DFT results

Compound  System  Method  Remark  Result
oxygen vacancy (V_O) in the vicinity of the β-Ga2O3(-201)/amorphous Al2O3 interface  3.1 Å into the β-Ga2O3 from interface 2, total charge +1, reaction: H in the O vacancy → the vacancy + H on a nearby anion  r²SCAN + harmonic transition-state theory  one path at one site in one model; only H's modes are counted; no tunnelling; not checked against measurements  forward H/D kinetic isotope effect at 125 °C 1.7; forward H/D kinetic isotope effect at 400 °C 1.5; reverse H/D kinetic isotope effect at 125 °C 4.2; reverse H/D kinetic isotope effect at 400 °C 2.4
O vacancy close to the SiO2/GaN interface for the two polar orientations of GaN  1.1 Å into the amorphous SiO2 from interface 2, the N face, (000-1), of GaN against SiO2, total charge 0, reaction: Si-Si + H2 → Si-H + H-Si  r²SCAN + harmonic transition-state theory  one path at one site in one model; only H's modes are counted; no tunnelling; not checked against measurements  forward H/D kinetic isotope effect at 125 °C 1.7; forward H/D kinetic isotope effect at 400 °C 1.9; reverse H/D kinetic isotope effect at 125 °C 3.0; reverse H/D kinetic isotope effect at 400 °C 2.1
nitrogen vacancy (V_N) in the vicinity of the HfO2/GaN(0001) interface  6.2 Å into the GaN from interface 2, the N face, (000-1), of GaN against HfO2, total charge +2, reaction: H in the N vacancy → the vacancy + H on a nearby anion  r²SCAN + harmonic transition-state theory  one path at one site in one model; an end point may not be fully relaxed; a higher saddle may be missing; only H's modes are counted; no tunnelling; not checked against measurements  forward H/D kinetic isotope effect at 125 °C 1.2; forward H/D kinetic isotope effect at 400 °C 1.3
regular O atom near the interface of Al2O3 on cation-terminated In0.5Ga0.5As(001)  1.2 Å into the amorphous Al2O3 from interface 1, the upper cation-terminated (001) face of In0.5Ga0.5As against Al2O3, total charge +1, reaction: H in a bond of the channel → H on the interface's O  r²SCAN + harmonic transition-state theory  one path at one site in one model; the bonds that change differ from those named; only H's modes are counted; no tunnelling; not checked against measurements  forward H/D kinetic isotope effect at 125 °C 2.2; forward H/D kinetic isotope effect at 400 °C 1.8; reverse H/D kinetic isotope effect at 125 °C 5.4; reverse H/D kinetic isotope effect at 400 °C 2.8